We ran HSE06 + spin-orbit coupling on holes in moly disulfide in P6₃/mmc and found that its Seebeck coefficient at 600 K (doping 1e+18 per cm³) is 566 μV/K, its Seebeck coefficient at 600 K (doping 1e+19 per cm³) is 369 μV/K, its Seebeck coefficient at 600 K (doping 1e+20 per cm³) is 181 μV/K and its Seebeck coefficient at 600 K (doping 1e+21 per cm³) is 87 μV/K.
We ran r2SCAN + spin-orbit coupling on electrons in Lu4 O12 Zr3 in P1 and found that its Seebeck coefficient at 600 K (doping 1e+18 per cm³) is -765 μV/K, its Seebeck coefficient at 600 K (doping 1e+19 per cm³) is -567 μV/K, its Seebeck coefficient at 600 K (doping 1e+20 per cm³) is -369 μV/K and its Seebeck coefficient at 600 K (doping 1e+21 per cm³) is -174 μV/K.
When electrons in barium pyroselenite in P2₁/c is calculated with r2SCAN + spin-orbit coupling, the Seebeck coefficient at 600 K (doping 1e+18 per cm³) is -743 μV/K, the Seebeck coefficient at 600 K (doping 1e+19 per cm³) is -545 μV/K, the Seebeck coefficient at 600 K (doping 1e+20 per cm³) is -346 μV/K and the Seebeck coefficient at 600 K (doping 1e+21 per cm³) is -151 μV/K.
When electrons in Sr2GaSbO6 in I4/m is calculated with r2SCAN + spin-orbit coupling, the Seebeck coefficient at 600 K (doping 1e+18 per cm³) is -429 μV/K, the Seebeck coefficient at 600 K (doping 1e+19 per cm³) is -236 μV/K and the Seebeck coefficient at 600 K (doping 1e+20 per cm³) is -83 μV/K.
When holes in Ba3 Se1 Te2 in P3̄m1 is calculated with r2SCAN + spin-orbit coupling, the Seebeck coefficient at 600 K (doping 1e+18 per cm³) is 577 μV/K, the Seebeck coefficient at 600 K (doping 1e+19 per cm³) is 381 μV/K, the Seebeck coefficient at 600 K (doping 1e+20 per cm³) is 203 μV/K and the Seebeck coefficient at 600 K (doping 1e+21 per cm³) is 86 μV/K.
When electrons in Li2 Nb4 O11 in C2/m is calculated with HSE06 + spin-orbit coupling, the Seebeck coefficient at 600 K (doping 1e+18 per cm³) is -670 μV/K, the Seebeck coefficient at 600 K (doping 1e+19 per cm³) is -472 μV/K, the Seebeck coefficient at 600 K (doping 1e+20 per cm³) is -274 μV/K and the Seebeck coefficient at 600 K (doping 1e+21 per cm³) is -82 μV/K.
When electrons in SiN2 in Pa-3 is calculated with HSE06 + spin-orbit coupling, the Seebeck coefficient at 600 K (doping 1e+18 per cm³) is -729 μV/K, the Seebeck coefficient at 600 K (doping 1e+19 per cm³) is -531 μV/K, the Seebeck coefficient at 600 K (doping 1e+20 per cm³) is -335 μV/K and the Seebeck coefficient at 600 K (doping 1e+21 per cm³) is -160 μV/K.
We ran r2SCAN + spin-orbit coupling on holes in B1 Li1 Si2 in P4₂/nmc and found that its Seebeck coefficient at 600 K (doping 1e+18 per cm³) is 434 μV/K, its Seebeck coefficient at 600 K (doping 1e+19 per cm³) is 245 μV/K, its Seebeck coefficient at 600 K (doping 1e+20 per cm³) is 132 μV/K and its Seebeck coefficient at 600 K (doping 1e+21 per cm³) is 116 μV/K.
When holes in Mg6 S5 Se1 in C2/m is calculated with HSE06 + spin-orbit coupling, the Seebeck coefficient at 600 K (doping 1e+18 per cm³) is 711 μV/K, the Seebeck coefficient at 600 K (doping 1e+19 per cm³) is 513 μV/K, the Seebeck coefficient at 600 K (doping 1e+20 per cm³) is 319 μV/K and the Seebeck coefficient at 600 K (doping 1e+21 per cm³) is 145 μV/K.
We ran HSE06 + spin-orbit coupling on electrons in Ga1 Se2 in P1 and found that its Seebeck coefficient at 600 K (doping 1e+18 per cm³) is -573 μV/K, its Seebeck coefficient at 600 K (doping 1e+19 per cm³) is -379 μV/K, its Seebeck coefficient at 600 K (doping 1e+20 per cm³) is -206 μV/K and its Seebeck coefficient at 600 K (doping 1e+21 per cm³) is -85 μV/K.
When holes in Al1 N3 Si1 Sr1 in P2₁ is calculated with HSE06 + spin-orbit coupling, the Seebeck coefficient at 600 K (doping 1e+18 per cm³) is 613 μV/K, the Seebeck coefficient at 600 K (doping 1e+19 per cm³) is 416 μV/K, the Seebeck coefficient at 600 K (doping 1e+20 per cm³) is 225 μV/K and the Seebeck coefficient at 600 K (doping 1e+21 per cm³) is 84 μV/K.
When holes in O6 Rh1 Sb1 Sn1 in P4₂nm is calculated with HSE06 + spin-orbit coupling (remark: The holes are so heavy that they may hop rather than move in bands, which the calculation assumes), the Seebeck coefficient at 600 K (doping 1e+18 per cm³) is 837 μV/K, the Seebeck coefficient at 600 K (doping 1e+19 per cm³) is 638 μV/K, the Seebeck coefficient at 600 K (doping 1e+20 per cm³) is 440 μV/K and the Seebeck coefficient at 600 K (doping 1e+21 per cm³) is 240 μV/K.
When holes in MgMoO4 in C2/c is calculated with r2SCAN + spin-orbit coupling, the Seebeck coefficient at 600 K (doping 1e+18 per cm³) is 691 μV/K, the Seebeck coefficient at 600 K (doping 1e+19 per cm³) is 492 μV/K, the Seebeck coefficient at 600 K (doping 1e+20 per cm³) is 296 μV/K and the Seebeck coefficient at 600 K (doping 1e+21 per cm³) is 119 μV/K.
When electrons in tilasite (CaMg(AsO₄)F) is calculated with HSE06 + spin-orbit coupling, the Seebeck coefficient at 600 K (doping 1e+18 per cm³) is -488 μV/K, the Seebeck coefficient at 600 K (doping 1e+19 per cm³) is -292 μV/K and the Seebeck coefficient at 600 K (doping 1e+20 per cm³) is -120 μV/K.
When electrons in Ti3GeO8 in C222 is calculated with HSE06 + spin-orbit coupling, the Seebeck coefficient at 600 K (doping 1e+18 per cm³) is -649 μV/K, the Seebeck coefficient at 600 K (doping 1e+19 per cm³) is -451 μV/K, the Seebeck coefficient at 600 K (doping 1e+20 per cm³) is -257 μV/K and the Seebeck coefficient at 600 K (doping 1e+21 per cm³) is -82 μV/K.
When electrons in Ruddlesden–Popper NaPrTiO₄ is calculated with hybrid DFT (HSE06), the Seebeck coefficient at 600 K (doping 1e+18 per cm³) is -621 μV/K, the Seebeck coefficient at 600 K (doping 1e+19 per cm³) is -423 μV/K, the Seebeck coefficient at 600 K (doping 1e+20 per cm³) is -225 μV/K and the Seebeck coefficient at 600 K (doping 1e+21 per cm³) is -52 μV/K.
When electrons in CsCl-type strontium monosulfide is calculated with HSE06 + spin-orbit coupling, the Seebeck coefficient at 600 K (doping 1e+18 per cm³) is -588 μV/K, the Seebeck coefficient at 600 K (doping 1e+19 per cm³) is -391 μV/K, the Seebeck coefficient at 600 K (doping 1e+20 per cm³) is -210 μV/K and the Seebeck coefficient at 600 K (doping 1e+21 per cm³) is -80 μV/K.
When electrons in N-diniobium pentoxide in C2/m is calculated with HSE06 + spin-orbit coupling, the Seebeck coefficient at 600 K (doping 1e+18 per cm³) is -540 μV/K, the Seebeck coefficient at 600 K (doping 1e+19 per cm³) is -343 μV/K, the Seebeck coefficient at 600 K (doping 1e+20 per cm³) is -155 μV/K and the Seebeck coefficient at 600 K (doping 1e+21 per cm³) is -28 μV/K.
When electrons in lithium titanium oxyphosphate in Pnma is calculated with HSE06 + spin-orbit coupling (remark: The electrons are so heavy that they may hop rather than move in bands, which the calculation assumes), the Seebeck coefficient at 600 K (doping 1e+18 per cm³) is -857 μV/K, the Seebeck coefficient at 600 K (doping 1e+19 per cm³) is -659 μV/K, the Seebeck coefficient at 600 K (doping 1e+20 per cm³) is -460 μV/K and the Seebeck coefficient at 600 K (doping 1e+21 per cm³) is -263 μV/K.
When holes in strontium titanium trioxide in R3̄c is calculated with r2SCAN + spin-orbit coupling, the Seebeck coefficient at 600 K (doping 1e+18 per cm³) is 819 μV/K, the Seebeck coefficient at 600 K (doping 1e+19 per cm³) is 620 μV/K, the Seebeck coefficient at 600 K (doping 1e+20 per cm³) is 422 μV/K and the Seebeck coefficient at 600 K (doping 1e+21 per cm³) is 226 μV/K.
We ran HSE06 + spin-orbit coupling on electrons in α-cristobalite silicon(IV) oxide and found that its Seebeck coefficient at 600 K (doping 1e+18 per cm³) is -502 μV/K, its Seebeck coefficient at 600 K (doping 1e+19 per cm³) is -306 μV/K and its Seebeck coefficient at 600 K (doping 1e+20 per cm³) is -130 μV/K.
When holes in zirconium orthogermanate in I4₁/amd is calculated with HSE06 + spin-orbit coupling, the Seebeck coefficient at 600 K (doping 1e+18 per cm³) is 813 μV/K, the Seebeck coefficient at 600 K (doping 1e+19 per cm³) is 615 μV/K, the Seebeck coefficient at 600 K (doping 1e+20 per cm³) is 417 μV/K and the Seebeck coefficient at 600 K (doping 1e+21 per cm³) is 224 μV/K.
When electrons in Pb7 Sn1 Te8 in Fm3̄m is calculated with HSE06 + spin-orbit coupling, the Seebeck coefficient at 600 K (doping 1e+18 per cm³) is -93 μV/K, the Seebeck coefficient at 600 K (doping 1e+19 per cm³) is -154 μV/K and the Seebeck coefficient at 600 K (doping 1e+20 per cm³) is -84 μV/K.
We ran HSE06 + spin-orbit coupling on holes in Mo2 Te6 W1 in P3m1 and found that its Seebeck coefficient at 600 K (doping 1e+18 per cm³) is 455 μV/K, its Seebeck coefficient at 600 K (doping 1e+19 per cm³) is 258 μV/K, its Seebeck coefficient at 600 K (doping 1e+20 per cm³) is 86 μV/K and its Seebeck coefficient at 600 K (doping 1e+21 per cm³) is 78 μV/K.